formula, symmetry, theory, V/N [Å3/atom]
TiHf2O6, C2/m, r2SCAN, 13.5
Y2SiS, R-3m, r2SCAN+SOC, 23.4